DFT-PBE predicts that ZrTaNb4N6 (P3m1) (at 5 GPa) has a volume per atom of 10.8 Å³ per atom.
SevenNet-0 (machine-learned potential) gives monoclinic SrZnSi2O6 (C2/c) (remark: without LO-TO splitting) a highest phonon wavenumber at q = 0 (without LO–TO splitting) of 1008 cm^-1.